Within r2SCAN+rVV10, the etch step (*CH2)SiF3 + HF(g) → *CH3 + SiF4(g) (HF breaking the last Si-C back bond) on α-cristobalite SiO2(101) slab terminated by 4.9 single Si–OH groups per nm² of surface (simulation cell of 1.63 nm²) is found to have a Si-F distance at the transition state (a bond that the reaction forms) of 1.85 Å, a C-H distance at the transition state (a bond that the reaction forms) of 1.30 Å, a scissile F–H bond length in the transition structure of 1.25 Å, a scissile Si–C bond length in the transition structure of 2.00 Å and a TS imaginary frequency (lower bound) of 726 cm^-1.